Q: What does LAK give for Hf2NiAl3 (space group R-3m)?
A: The density of electronic states g(E) within roughly 0.2 eV on either side of the Fermi level is 0.668 states/eV per atom.

Task: estimate the PBEsol result for Ti3 V1 (space group Fm-3m, No. 225) (remark: doubtful).
Answer: E_form 0.11 eV/atom

Task: estimate the PBEsol result for delta-AuSn (space group P63/mmc, No. 194).
Answer: bulk resistivity at room temperature 10.8 uOhm cm
In the lab, AuSn (P63/mmc) shows a resistivity of 11.1 μΩ cm (298 K).

Task: estimate the r2SCAN result for CsRbCaBrI3 (space group Imm2).
Answer: me* 0.47 mₑ

Q: What does HSE06 give for In1 Li1 Pt1 Ti1 (space group F-43m, No. 216)?
A: The theoretical E_gap is 1.37 eV.

Q: What does PBEsol+SOC give for As2 Cu1 Mg2 O8 (space group P-1, No. 2)?
A: The magnetization M is 0.08 μ_B/atom.

Q: What does PET-OMAD-S (machine-learned potential) give for Al2 C1 N1 Sc6 (space group Fm-3m, No. 225)?
A: The Hill-averaged shear modulus GH is 83.66 GPa, the isotropic Young's modulus in the Voigt–Reuss–Hill (VRH) scheme is 197.0 GPa, the single-crystal elastic constant C11 is 217.1 GPa, the single-crystal elastic constant C12 is 44.02 GPa, the single-crystal elastic constant C44 is 81.80 GPa and the Poisson's ratio (Voigt–Reuss–Hill average) is 0.177.

Q: What does optPBE-vdW give for Cl1 H2 Lu1 (space group R-3m, No. 166)?
A: The frequency of the lowest Γ-point optical mode (negative values denote imaginary frequencies) is 51.59 cm^-1.

Q: What does r2SCAN give for Al4N3P (space group Cm)?
A: The incompressibility is 159 GPa.

Q: What does HISS give for lutetium monosilicide (space group Cmcm, No. 63) (in the HfSi lattice)?
A: The density of electronic states g(E) within roughly 0.2 eV on either side of the Fermi level is 0.393 states/eV per atom.

Task: estimate the PBEsol+SOC result for Co4 Cu1 Nb1 (space group F-43m, No. 216).
Answer: density of electronic states g(E) within roughly 0.2 eV on either side of the Fermi level 1.395 states/eV per atom, largest atomic spin magnetic moment 0.870 μB and largest single-atom μ_orb (magnitude) 0.061 μB

Q: What does HSE06 give for Au1 Nb1 (space group Cmme, No. 67) (remark: doubtful: it includes the strain energy of another functional's geometry)?
A: The E_form is -0.13 eV/atom.

Q: What does PBEsol give for B1 C1 K1 (space group P63/mmc, No. 194)?
A: The incompressibility is 126 GPa.

Task: estimate the DD-r2SCANH result for In1 K1 O6 Si2 (space group C2/c, No. 15).
Answer: theoretical E_gap 7.58 eV

Q: What does PBEsol+U give for Cr2 F2 O1 Se2 Sr2 (space group I4/mmm, No. 139) (pressurized to 12 GPa)?
A: The magnetization M is 0.89 μ_B/atom.

Q: What does SevenNet-l3i5 (machine-learned potential) give for Li1 N1 O1 Sn1 (space group R3m, No. 160)?
A: The incompressibility is 73 GPa.

Q: What does PET-OMat-S (machine-learned potential) give for Mo1 N6 Ti5 (space group P4/mmm, No. 123)?
A: The Hill-averaged shear modulus GH is 132.6 GPa, the isotropic Young's modulus in the Voigt–Reuss–Hill (VRH) scheme is 342.8 GPa, the single-crystal elastic constant C11 is 462.9 GPa, the single-crystal elastic constant C12 is 231.1 GPa, the single-crystal elastic constant C13 is 139.4 GPa and the single-crystal elastic constant C33 is 533.6 GPa.

Task: estimate the PET-OMAD-S (machine-learned potential) result for SnGe5C2 (space group Cmm2).
Answer: Hill-averaged shear modulus GH 45.89 GPa, isotropic Young's modulus in the Voigt–Reuss–Hill (VRH) scheme 118.6 GPa, Poisson's ratio (Voigt–Reuss–Hill average) 0.292, Vickers hardness HV from an empirical formula 6.930 GPa, longitudinal sound speed in the polycrystalline material 5.165 km/s and polycrystalline shear wave velocity 2.801 km/s

Q: What does PBEsol give for Ag1 Ca2 Zn1 (space group P4/mmm, No. 123)?
A: The E_form is -0.24 eV/atom.

Q: What does LDA give for ScAlN2 (space group R3m)?
A: The average volume per atom is 12.0 A^3/atom.

Q: What does PET-OMat-S (machine-learned potential) give for Al1 In2 N2 P1 (space group P3m1, No. 156)?
A: The frequency of the lowest Γ-point optical mode (negative values denote imaginary frequencies) is 33.49 cm^-1.

Task: estimate the r2SCAN result for In1 Ir2 Sc1 (space group Fm-3m, No. 225).
Answer: average volume per atom 16.5 A^3/atom

Q: What does HSE03 give for Cu4 In1 Sc1 (space group F-43m, No. 216)?
A: The frequency of the lowest Γ-point optical mode (negative values denote imaginary frequencies) is 100.2 cm^-1.

Q: What does HSEsol give for Zr2CuGe (space group P4/mmm) (on the lattice of Ti2CuGe)?
A: The frequency of the lowest Γ-point optical mode (negative values denote imaginary frequencies) is 112.6 cm^-1.